Computed values

GaYBa2Te5 in Cmc21, orthorhombic by derived from AMSET without the carriers' screening of phonons (r2SCAN's bands fitted to HSE06's, with spin-orbit coupling), and from the phonons' Boltzmann equation (r2SCAN+rVV10) → maximum figure of merit zT under electron doping at 300 K based on the computed lattice thermal conductivity 0.055
Cu2BeSiTe4 in I-42m by r2SCAN with the gap of HSE06, with independent particles → largest principal refractive index at 1310 nm 3.31
Au3Pb in Pm-3m by Meep, on r2SCAN → extinction ratio of the wire-grid polarizer at 193 nm 11.9 dB, transmittance of the wire-grid polarizer at 193 nm 25 %
KAlTe2 in I4/mcm by r2SCAN+rVV10 → computed band gap Eg 2.10 eV